Simulation summary

geikielite (MgTiO<sub>3</sub>), +3% biaxial strain in the (11-20) plane, other dimensions held / DFT-r2SCAN / lowest zone-centre optic mode frequency (negative when imaginary) 200.3 1/cm / relative permittivity ε<sub>r</sub> (electronic contribution, averaged over directions) 4.356 / long-wavelength refractive index n<sub>∞</sub> averaged over polarisation directions 2.087 [experimental value: unstrained MgTiO3 (geikielite (hexagonal), R-3): refractive index = 2.19 (mean index)]
Cl6 Li2 Rb1 Y1 (space group R-3, rhombohedral), +3.6% shear strain between [0001] and [1-100] / DFT-PBEsol / lowest zone-centre optic mode frequency (negative when imaginary) 41.43 1/cm
Cd3 Mg2 S4 Se1 (space group Imm2, orthorhombic), +1.5% biaxial strain in the (001) plane / DFT-PBEsol / lowest zone-centre optic mode frequency (negative when imaginary) 40.13 1/cm / relative permittivity ε<sub>r</sub> (electronic contribution, averaged over directions) 5.505 / long-wavelength refractive index n<sub>∞</sub> averaged over polarisation directions 2.346
ordered ZnS<sub>0.2</sub>Se<sub>0.8</sub> (space group R3m, rhombohedral), +2.4% biaxial strain in the (11-20) plane / DFT-r2SCAN / lowest zone-centre optic mode frequency (negative when imaginary) 39.36 1/cm
WMoSn (space group I4/mmm), at 1.5 GPa / DFT-HSE06 / lowest zone-centre optic mode frequency (negative when imaginary) 66.45 1/cm
Fe1 Pt1 Re1 (space group P3m1, trigonal) / DFT-r2SCAN (remark: not the ground state; doubtful) / lowest zone-centre optic mode frequency (negative when imaginary) -27.35 1/cm
ordered Sn<sub>0.25</sub>Si<sub>0.75</sub>O<sub>2</sub> (space group Immm, orthorhombic) / PET-OMat-S (machine-learned potential) / lowest zone-centre optic mode frequency (negative when imaginary) -137.2 1/cm
Ag4 Ca1 In2 Sr5 (space group C2/m, monoclinic) / DFT-PBEsol / lowest zone-centre optic mode frequency (negative when imaginary) -30.28 1/cm